Calculated properties

With G0W0@ωB97X-D3(BJ)//ωB97X-D3(BJ), we obtain for gaseous WO2(NMe2)2 (name: bis(dimethylamido)dioxotungsten) (remark: not checked against measurements) a vertical ionization energy from occupied level 13 (counted from the HOMO, degenerate levels as one) of 15.8 eV, a vertical ionization energy from occupied level 14 (counted from the HOMO, degenerate levels as one) of 16.0 eV, a vertical ionization energy from occupied level 15 (counted from the HOMO, degenerate levels as one) of 16.4 eV, a vertical ionization energy from occupied level 16 (counted from the HOMO, degenerate levels as one) of 20.6 eV, a vertical ionization energy from occupied level 17 (counted from the HOMO, degenerate levels as one) of 23.4 eV and a vertical ionization energy from occupied level 18 (counted from the HOMO, degenerate levels as one) of 27.0 eV.
Calculations on gaseous BMe(OEt) (name: ethoxo(methyl)boron) with G0W0@ωB97X-D3(BJ)//ωB97X-D3(BJ) (remark: not checked against measurements) yield a vertical ionization energy from occupied level 13 (counted from the HOMO, degenerate levels as one) of 16.6 eV, a vertical ionization energy from occupied level 14 (counted from the HOMO, degenerate levels as one) of 17.8 eV, a vertical ionization energy from occupied level 15 (counted from the HOMO, degenerate levels as one) of 21.1 eV, a vertical ionization energy from occupied level 16 (counted from the HOMO, degenerate levels as one) of 22.7 eV, a vertical ionization energy from occupied level 17 (counted from the HOMO, degenerate levels as one) of 24.7 eV and a vertical ionization energy from occupied level 18 (counted from the HOMO, degenerate levels as one) of 31.9 eV.
Calculations on gaseous WHF4 (name: tetrafluorohydridotungsten) with G0W0@ωB97X-D3(BJ)//ωB97X-D3(BJ) (remark: not checked against measurements) yield a vertical ionization energy from occupied level 13 (counted from the HOMO, degenerate levels as one) of 18.8 eV, a vertical ionization energy from occupied level 14 (counted from the HOMO, degenerate levels as one) of 36.1 eV, a vertical ionization energy from occupied level 15 (counted from the HOMO, degenerate levels as one) of 37.1 eV and a vertical ionization energy from occupied level 16 (counted from the HOMO, degenerate levels as one) of 38.2 eV.
With G0W0@ωB97X-D3(BJ)//ωB97X-D3(BJ), we obtain for gaseous YCl2(NEtMe) (name: dichloro(ethylmethylamido)yttrium) (remark: not checked against measurements) a vertical ionization energy from occupied level 13 (counted from the HOMO, degenerate levels as one) of 16.2 eV, a vertical ionization energy from occupied level 14 (counted from the HOMO, degenerate levels as one) of 19.5 eV, a vertical ionization energy from occupied level 15 (counted from the HOMO, degenerate levels as one) of 21.7 eV, a vertical ionization energy from occupied level 16 (counted from the HOMO, degenerate levels as one) of 23.5 eV, a vertical ionization energy from occupied level 17 (counted from the HOMO, degenerate levels as one) of 24.3 eV and a vertical ionization energy from occupied level 18 (counted from the HOMO, degenerate levels as one) of 27.3 eV.
Calculations on gaseous CuCp(PF3) (name: (cyclopentadienyl)(trifluorophosphine)copper) with G0W0@ωB97X-D3(BJ)//ωB97X-D3(BJ) (remark: not checked against measurements) yield a vertical ionization energy from occupied level 13 (counted from the HOMO, degenerate levels as one) of 17.8 eV, a vertical ionization energy from occupied level 14 (counted from the HOMO, degenerate levels as one) of 19.1 eV, a vertical ionization energy from occupied level 15 (counted from the HOMO, degenerate levels as one) of 19.8 eV, a vertical ionization energy from occupied level 16 (counted from the HOMO, degenerate levels as one) of 22.3 eV, a vertical ionization energy from occupied level 17 (counted from the HOMO, degenerate levels as one) of 23.0 eV and a vertical ionization energy from occupied level 18 (counted from the HOMO, degenerate levels as one) of 26.8 eV.
Calculations on gaseous WEtCl5 (name: pentachloro(ethyl)tungsten) with G0W0@ωB97X-D3(BJ)//ωB97X-D3(BJ) (remark: not checked against measurements) yield a vertical ionization energy from occupied level 13 (counted from the HOMO, degenerate levels as one) of 15.2 eV, a vertical ionization energy from occupied level 14 (counted from the HOMO, degenerate levels as one) of 16.3 eV, a vertical ionization energy from occupied level 15 (counted from the HOMO, degenerate levels as one) of 20.8 eV, a vertical ionization energy from occupied level 16 (counted from the HOMO, degenerate levels as one) of 24.5 eV, a vertical ionization energy from occupied level 17 (counted from the HOMO, degenerate levels as one) of 24.7 eV and a vertical ionization energy from occupied level 18 (counted from the HOMO, degenerate levels as one) of 25.1 eV.
With G0W0@ωB97X-D3(BJ)//ωB97X-D3(BJ), we obtain for gaseous Ru(NH2)(hfac)(CO)2 (name: amidodicarbonyl(hexafluoroacetylacetonato)ruthenium) (remark: not checked against measurements) a vertical ionization energy from occupied level 13 (counted from the HOMO, degenerate levels as one) of 16.0 eV, a vertical ionization energy from occupied level 14 (counted from the HOMO, degenerate levels as one) of 16.1 eV, a vertical ionization energy from occupied level 15 (counted from the HOMO, degenerate levels as one) of 16.7 eV, a vertical ionization energy from occupied level 16 (counted from the HOMO, degenerate levels as one) of 16.8 eV, a vertical ionization energy from occupied level 17 (counted from the HOMO, degenerate levels as one) of 16.8 eV and a vertical ionization energy from occupied level 18 (counted from the HOMO, degenerate levels as one) of 17.0 eV.
Calculations on gaseous SiH2(OEt) (name: ethoxodihydridosilicon) with G0W0@ωB97X-D3(BJ)//ωB97X-D3(BJ) (remark: not checked against measurements) yield a vertical ionization energy from occupied level 13 (counted from the HOMO, degenerate levels as one) of 20.9 eV, a vertical ionization energy from occupied level 14 (counted from the HOMO, degenerate levels as one) of 24.5 eV and a vertical ionization energy from occupied level 15 (counted from the HOMO, degenerate levels as one) of 31.3 eV.
With G0W0@ωB97X-D3(BJ)//ωB97X-D3(BJ), we obtain for gaseous PCl2(NiPr2) (name: dichloro(diisopropylamino)phosphine) a vertical ionization energy from occupied level 13 (counted from the HOMO, degenerate levels as one) of 14.5 eV, a vertical ionization energy from occupied level 14 (counted from the HOMO, degenerate levels as one) of 15.2 eV, a vertical ionization energy from occupied level 15 (counted from the HOMO, degenerate levels as one) of 15.4 eV, a vertical ionization energy from occupied level 16 (counted from the HOMO, degenerate levels as one) of 16.1 eV, a vertical ionization energy from occupied level 17 (counted from the HOMO, degenerate levels as one) of 16.9 eV and a vertical ionization energy from occupied level 18 (counted from the HOMO, degenerate levels as one) of 17.8 eV.